Calculated properties

| Crystal | Symmetry | Case | observed | Theory | Formation energy [eV per atom] |
|---|---|---|---|---|---|
| TiCl3 | C2/c | - | TiCl3 (phase not stated): formation enthalpy = -172.3 kcal/mol (298 K, reduction equilibria) | r2SCAN+U | -1.82 |
| LuMn2S4 | Fd-3m | - | - | r²SCAN | -1.30 |
| LaFe2O3N | P6322 | - | - | GGA-PBE | -1.52 |
| CuFeBr4 | P-42c | - | - | r2SCAN+U | -0.58 |
| N2O4 | C2/m | no spin | - | r2SCAN+rVV10 | -0.18 |
| lithium indium oxide | I4_1/amd | - | - | r²SCAN | -1.94 |
| LiNiPd2 | P2/m | - | - | r²SCAN | -0.17 |
| NiMo2O6 | Pbcn | - | - | HSE | -1.80 |
| BaAuIn2 | Cmcm | - | - | GGA-PBE | -0.53 |
| Mn3HF5 | I4_1md | - | - | r2SCAN+U | -2.44 |
| Ba2CuO2I2 | P2_1/m | - | - | r2SCAN+rVV10 | -1.96 |
| K4Mn3F11 | P4mm | - | - | r2SCAN+U | -2.97 |
| KSnP | P6_3mc | - | - | GGA-PBE | -0.36 |
| Gd2CrO6 | I-42m | - | - | r²SCAN | -2.94 |
| RbKPdI6 | I-4 | - | - | HSEsol | -0.84 |
| Li3Ni2N2 | Pmm2 | - | - | r²SCAN | -0.33 |
| RbZn3As3 | Pm-3n | - | - | r2SCAN+rVV10 | -0.31 |
| Tl-2201 (Tl2201) | I4/mmm | - | - | r²SCAN | -1.60 |
| Zr4Ir4Sn3 | P-43m | - | - | r²SCAN | -0.56 |
| Li2AgLuCl6 | C2 | - | - | r²SCAN | -1.97 |
| thiodithiazyl dichloride | P2_1 | - | - | PBE+D3 | 0.17 |
| LuAu2In | Fm-3m | - | - | GGA-PBE | -0.66 |
| CsPdCl3 | Pm-3m | - | - | r2SCAN+rVV10 | -1.44 |
| MgMn3CoNi3 | Pmmm | - | - | r²SCAN | -0.23 |
| αII-vanadium oxyphosphate | - | - | VO(PO4) (phase not stated): formation enthalpy = -1658.5 kJ/mol, or -2.4556 eV/atom (298 K) | r²SCAN | -2.43 |
| TiCu4Zn | F-43m | - | - | r²SCAN | -0.07 |
| ordered Hf0.5Zr0.5Pt | Amm2 | - | - | r²SCAN | -1.21 |
| sodium selenate | Fd-3m | - | Na2SeO4 (Fddd): formation enthalpy = -258 kcal/mol, or -1.6 eV/atom (298 K) | r²SCAN | -1.44 |
| ScCo4Si2 | P4_2/mnm | - | - | r²SCAN | -0.45 |
| Mn3PdN antiperovskite | - | - | - | r²SCAN | -0.55 |
| Mg8Pd | I4/mmm | - | - | GGA-PBE | -0.14 |
| Li3BaCd6 | P6/mmm | - | - | r²SCAN | -0.23 |